First-principles data

CsNb(PO4)2 (C2/m), (11-2) surface, ending in 2 O over O
functional: DFT-r2SCAN
occupied surface-state level above the bulk VBM: 0.94 eV
average surface stress (fxx + fyy)/2 (positive in tension): 0.4 N/m